Simulation summary

[r2SCAN molecular dynamics] GaAs in F-43m, cubic, recoiling As atom, single 17.2 eV recoil along [0.32 -0.48 1] in a 144-atom cell at 0 K, 4-fold Ga coordination, launched 26° from the vector to a bonded neighbour, initial line of flight passing 1.1 Å from the Ga atom 2.2 Å ahead: number of vacant As sites left = 0.00, number of vacant Ga sites left = 1, number of atoms left out of place (interstitial, shifted or on another element's site) = 1, number of atoms that took a like atom's site = 0.00, final distance of the struck atom from its site = 0.2 Å